Computed values

r²SCAN predicts that Pt with W in solid solution (750 K) has a grain boundary segregation free energy of 0.040 eV, a solute segregation energy at the strongest trapping site of -0.300 eV and a volume change per dissolved impurity atom of -0.119 Å^3.
r²SCAN predicts that Bi solute in hcp Co at 600 K has a grain boundary segregation free energy of -0.628 eV, a solute segregation energy at the strongest trapping site of -0.744 eV and a volume change per dissolved impurity atom of 13.210 Å^3.
r²SCAN predicts that Co with Ga in solid solution (750 K) has a grain boundary segregation free energy of -0.217 eV, a solute segregation energy at the strongest trapping site of -0.391 eV and a volume change per dissolved impurity atom of 2.503 Å^3.
r²SCAN predicts that Pd with B in solid solution (450 K) has a grain boundary segregation free energy of -0.289 eV, a solute segregation energy at the strongest trapping site of -0.558 eV and a volume change per dissolved impurity atom of 8.963 Å^3.
r²SCAN predicts that Ag with Cd in solid solution (550 K) has a grain boundary segregation free energy of -0.090 eV, a solute segregation energy at the strongest trapping site of -0.148 eV and a volume change per dissolved impurity atom of 2.564 Å^3.
r²SCAN predicts that Ti with Sr in solid solution (850 K) has a grain boundary segregation free energy of -0.504 eV, a solute segregation energy at the strongest trapping site of -0.625 eV and a volume change per dissolved impurity atom of 15.135 Å^3.
r²SCAN predicts that Co with C in solid solution (750 K) has a grain boundary segregation free energy of -0.913 eV, a solute segregation energy at the strongest trapping site of -1.055 eV and a volume change per dissolved impurity atom of 4.664 Å^3.
r²SCAN gives Ni with Sn in solid solution (400 K) a grain boundary segregation free energy of -0.737 eV, a solute segregation energy at the strongest trapping site of -1.015 eV and a volume change per dissolved impurity atom of 8.635 Å^3.